First-principles data

atomic oxygen adsorbed on rhodium (111) with CO preadsorbed at 5.7 per nm², slab cell with a surface area of 1.57 nm²; r²SCAN+rVV10//rev-vdW-DF2 (remark: the same calculation in rev-vdW-DF2 missed its lab check on clean surfaces; the slab's lower magnetic state isn't used; the clean surface's cell may differ in width); weakening of adsorption relative to the clean surface (positive if weaker): 0.23 eV
a-SiO₂ with an OH site density of 4.1 sites/nm², reaction O-[C4H12NSi]* + WF6 → O-WF5* + [C4H12NSi]F at a full inhibitor layer of bis(dimethylamino)dimethylsilane (bound by SiMe2(NMe2)2 + H* → SiC4H12N* + C2H7N; 2.1 per nm²), less one molecule per cell,, in-plane cell area 1.45 nm²; optB88-vdW//r²SCAN+rVV10 (remark: not checked against measurements; one patch of a glass that a learned potential made; the reference layer relaxed to a lower form; the slab has a lower form); ΔE‡ relative to the separated reactants: 1.55 eV; activation energy from the adsorbed state: 2.13 eV; reaction energy before product desorption, relative to the separated reactants: 0.15 eV; reaction energy between isolated reactants and isolated products: 0.14 eV
amorphous Si3N4 with 4.3 NH2 and 4.3 NH per nm², reaction N-H* + Hf(NMe2)4 → N-Hf(NMe2)3* + HNMe2 (Hf(NMe2)4 = tetrakis(dimethylamido)hafnium) at a full inhibitor layer of acetic acid (bound by AcOH + NH2* → C2H3O2* + NH3; 4.3 per nm²), 1.16 nm² cell, gas at 10 Pa; transition-state theory on r²SCAN+rVV10 (remark: not checked against measurements; its edge-sharing tetrahedra may be unusually reactive; one patch of a glass that a learned potential made; the slab has a lower form; with estimated vibrations); log10 of the net rate per site in s⁻¹ at 150 °C, ignoring competing reactions: -13.3; log10 of the net rate per site in s⁻¹ at 250 °C, ignoring competing reactions: -11.9; log10 of the net rate per site in s⁻¹ at 350 °C, ignoring competing reactions: -11.0
(001) face of silicon (2×1 structure, rest of the surface covered with H), band of the antisymmetric deformation of SiH3 bonded to Ge (2 modes per cell) at the reacting site after the step SiH3Cl(g) → SiH3* + Cl* (at the two atoms of one dimer (bare Ge and bare Ge)), 2.4 nm² per periodic cell; DFT-PBEsol (remark: not checked against measurements; the product may have lower forms; rough, from few k-points); integrated IR absorption intensity per cell, summed over both in-plane polarisations: 92 km/mol
gaseous Ru(CO)(PMe3), name: carbonyl(trimethylphosphine)ruthenium; ωB97M-V//ωB97X-D3(BJ) (remark: a ground state's spin is unsure); Ru 4d contribution to the orbital from which the electron is removed in vertical ionisation: 78 %; Ru 5s contribution to the orbital from which the electron is removed in vertical ionisation: 17 %; rms radius of the hole orbital for vertical ionization: 1.4 Å
the gas-phase oxidative addition Ni(CO)3 + CH4 → NiH(CH3)(CO)3; r²SCAN-D4//ωB97X-D3(BJ) (remark: the same calculation in ωB97M-V missed its lab check on transition metals' reaction enthalpies; a species has a lower, rearranged form; the path may end in a higher isomer of the product); heat of reaction ΔH at 298 K: 115.5 kJ mol⁻¹
amorphous In-Ga-O with In:Ga = 3:1, O atom (bonded to 3 In and 1 Ga at 2.00 to 2.18 Å), quenched sample no. 1, free of defects; LAK on r²SCAN geometries (remark: such values missed their lab check; a learned potential made the glass); ¹⁷O C_Q: -1.63 MHz
reaction Mo((CH3)3CN)* → Mo(CH3C(CH2)(CH3)N)* + H* on Si-terminated tetragonal MoSi2(112); optB88-vdW//rev-vdW-DF2 (remark: the same calculation in rev-vdW-DF2 missed its lab check; the barrier may be too low, as DFT didn't follow the whole path); energy barrier for the surface reaction from the adsorbed initial state: 1.11 eV
Ru(0001): cyclo[CH(CH₂CH₃)CH₂CH₂CH₂CH₂CH₂]* → cyclo[C(CH₂CH₃)CH₂CH₂CH₂CH₂CH₂]* + H*; rev-vdW-DF2; stretched C-H bond length in the TS geometry (bond breaking): 1.62 Å; TS imaginary mode frequency with a frozen slab (absolute value): 896 cm^-1; net charge on the adsorbate at the saddle point (Bader partitioning): -0.09 e; zero-point vibrational energy correction to the forward reaction barrier: -0.16 eV
isolated neutral F–Si atom pair, lowest of the calculated electronic states; scalar-relativistic r²SCAN; energy of the HOMO with the atoms 0.35 Å apart: -5.54 eV; energy of the HOMO with the atoms 0.4 Å apart: -5.12 eV; energy of the HOMO with the atoms 0.45 Å apart: -4.76 eV; energy of the HOMO with the atoms 0.5 Å apart: -4.46 eV; energy of the HOMO with the atoms 0.6 Å apart: -3.95 eV; energy of the HOMO with the atoms 0.7 Å apart: -4.30 eV
α-phase Al₂O₃(0001) surface after hydroxylation, with an areal density of bridging OH of 15.3 nm⁻², reaction O-AlMe2* + H2O2 → O-AlMe(OMe)* + H2O (oxidant's insertion; following O-H* + AlMe3 → O-AlMe2* + CH4; the grafted Al is bonded to one O and one OH of the surface), in-plane supercell area 1.37 nm²; ωB97M-V//r²SCAN+rVV10 (remark: not checked against measurements); activation barrier relative to the adsorbed state: 0.88 eV; ΔETS with reactants at infinite separation as reference: 0.12 eV; reverse barrier height with respect to the products in their adsorbed state: 4.89 eV; overall reaction barrier, maximum energy rise from any state to a subsequent state, including product desorption: 0.88 eV
amorphous In-Zn oxide (In:Zn = 1:5), O atom (of those within 4 Å) whose 1s level changes most at an O vacancy (charge +2); HSE06 ΔSCF on r²SCAN geometries (remark: not checked against measurements; a learned potential made the glass; without the cell's charged background, about 0.2 eV higher per unit of positive charge; some sites include a lasting rearrangement of the glass); mean O 1s core-level binding-energy shift over 8 sites (relative to the O mean in the defect-free film): 0.10 eV; Eb(O 1s, lowest of 8 sites) − Eb(O 1s, defect-free film mean): -0.68 eV; ΔBE(O 1s) relative to the O mean in the defect-free film (max of 8 sites): 0.74 eV; ΔEB(O 1s) averaged over the 3 sites with a first coordination shell of 1 In and 3 Zn, measured from the mean O value in the film without defects: 0.26 eV; ΔEB(O 1s) relative to the O average in the defect-free film (mean of the 4 sites coordinated to 4 Zn): 0.17 eV
porous organosilicate glass (SiCOH) with a CH3:Si ratio of 2:3 (Si₂₇C₁₈O₄₅H₅₄ model), one CO molecule, guest in the most stable position of one cell, its centre 2.81 Å from the nearest atom of the empty glass, nearest guest–host pair C–H at 2.84 Å; r²SCAN+rVV10 (remark: not checked against measurements; the glass is a bond-switching model); ΔE_sol (free gas → dissolved state, negative if exothermic): -0.24 eV; E_sol(with ZPE) − E_sol(without ZPE): 0.02 eV
F_O defect in amorphous InGaZnO₄ with a low mass density of 5.53 g cm⁻³, O site originally coordinated by Ga (1.83 Å), two Zn (1.98 and 2.49 Å) and In (2.16 Å); DD-PBE0 (remark: a learned potential made the glass; not checked against measurements; one site in one model); V_O filling energy per ½F₂ (charge 0 vacant, +1 occupied, εF at the CBM, negative if energy is released): -4.02 eV; V_O filling energy per ½F₂ (charge +2 vacant, +1 occupied, εF at the CBM, negative if energy is released): -5.89 eV
bare TiN(100) surface, inhibitor layer of pivalic acid (bound by tBuCOOH → C5H9O2* + ½ H2), in-plane cell area 1.78 nm²; r²SCAN+rVV10 (remark: this method missed its lab check on layers' densities and losses; its electronic state is in doubt); stepwise reaction energy per added molecule for a coverage increase from 3.4 to 3.9 molecules/nm²: -0.95 eV; stepwise reaction energy per added molecule for a coverage increase from 3.9 to 4.5 molecules/nm²: 0.19 eV
wurtzite ZnO (P63mc), N on O's site, charge +1, spin 1, about C1 symmetry, nucleus: O with 4 Zn at 1.95 to 1.99 Å, 3.17 Å from the atom with the most spin; DD-PBE0 on HSE06 geometries (remark: this charge is never the stable one); a_iso(¹⁷O): -2.44 MHz; axial component of the ¹⁷O hyperfine tensor, (A∥ − A_iso)/2: -3.42 MHz; ¹⁷O quadrupole coupling constant: -0.79 MHz; site spin magnetisation (Voronoi-cell integration): 0.036 electrons